Computed values

Pb3S2Se (C2/m) by PET-MAD-S 1.6 (machine-learned potential) -> bulk modulus K 53 GPa